Computed values

crystal & symmetry & functional & remark & E$_{form}$ [eV per atom] & expt. \\
\hline
HfSi$_4$CGe$_4$ & R3m & PET-MAD-S 1.6 (machine-learned potential) & - & 0.34 & - \\
B3SbN2As2 & P3m1 & GGA-PBEsol & - & 0.20 & - \\
TaWNb & P3m1 & r²SCAN & doubtful: it includes the strain energy of another functional's geometry & 0.34 & - \\
SrPd$_2$AsSb & I4mm & GGA-PBEsol & - & -0.77 & - \\
B31 nickel monosilicide & - & GGA-PBEsol & - & -0.59 & formation enthalpy -89.9 kJ/mol (298 K) \\
NbMoSe$_2$Te$_2$ & P3m1 & rev-vdW-DF2 & - & -0.53 & - \\
Ti2HfMoSi4 & Pmm2 & PET-OMAD-S (machine-learned potential) & doubtful: it relaxed to a cell whose proportions differ from the given one's by over 8% & -0.47 & - \\
PtCoGeSi & Pmc2$_1$ & LAK & doubtful: it includes the strain energy of another functional's geometry & -0.28 & - \\